First-principles data

Calculations on fluorite-type MgF₂ in Fm-3m, #225 with r2SCAN yield a me* of 0.50 mₑ.
With r2SCAN, we obtain for Bi₃ScO₆ in R-3, #148 a me* of 1.17 mₑ.
Calculations on Ga₄AlN₃P₂ in C2, #5 with HSE06 yield a me* of 0.18 mₑ.
Calculations on CsK₂Br₃ in P-3m1, #164 with EV93 yield a me* of 0.42 mₑ.